First-principles data

## tetragonal Ca₂RuIn [P4/mmm]
DFT-r2SCAN results
net magnetization: 0.00 μ_B/atom

## orthorhombic V₅Tc₅O₂₄ [P2₁2₁2]
DFT-HSE06 results
net magnetization: 0.00 μ_B/atom

## rhombohedral Y₂SeF₄ [R3̄m]
r2SCAN+rVV10 results
net magnetization: 0.00 μ_B/atom

## monoclinic TiMoPt₂ [P2₁/m]
DFT-r2SCAN results
net magnetization: 0.00 μ_B/atom

## tetragonal Ni₅Pd₄ [I4/mmm]
DFT-r2SCAN results
net magnetization: 0.61 μ_B/atom

## hexagonal Zr₂SnS₆ [P6₃/mmc]
r2SCAN+rVV10 results
net magnetization: 0.00 μ_B/atom

## ZrTiWO7 [P21/c]
r2SCAN+rVV10 results
net magnetization: 0.00 μ_B/atom

## orthorhombic Co₃Ge [Immm]
DFT-r2SCAN results
net magnetization: 1.26 μ_B/atom